α-quartz SiO2 (P3221), Al on Si's site, net spin 1 μB at charge 0 and 0 μB at charge -1 by DD-r²SCAN + one-dimensional multiphonon theory with HSE06 coupling (remark: the carrier changes its orbital on the way; from an extrapolated curve; near or past the s-wave limit, so it only shows fast capture; depends on where the coupling is taken; such values missed their lab check badly, and real capture can be far faster) → hole trapping cross-section at 300 K, direct multiphonon mechanism, trap charge -1 before capture 1.7e-15 cm²
low-density a-InGaZnO4 (ρ = 4.75 g/cm³), Zn atom (bonded to 4 O; 2.81 Å from the defect) at an O vacancy holding two H (charge 0; as two H on metals; the missing O was bonded to 1 Ga and 2 Zn; nearest metals Ga at 1.8 Å, Zn at 2.0 Å, Zn at 2.8 Å, In at 2.9 Å and Ga at 3.7 Å) by HSE06 on r²SCAN geometries (remark: such values missed their lab check; a learned potential made the glass) → C_Q (e²qQ/h) of ⁶⁷Zn 27.3 MHz